DFT results

a-InGaZnO<sub>4</sub> (cooling rate 270 K/ps), O atom (neighbours Zn at 2.01 Å (which has 3 O), Ga at 2.02 Å (4 O), Zn at 2.08 Å (4 O), In at 2.19 Å (5 O); 2.51 Å from the defect) at an O vacancy holding one H (charge +1; as H on metal; the missing O was bonded to 1 In, 1 Ga and 1 Zn; nearest metals Ga at 1.8 Å, Zn at 1.9 Å, In at 2.2 Å, Zn at 3.2 Å and Ga at 3.2 Å) | LAK on r²SCAN geometries (remark: such values missed their lab check; a learned potential made the glass) | quadrupole coupling C_Q of ¹⁷O: 5.34 MHz | field-gradient asymmetry η: 0.28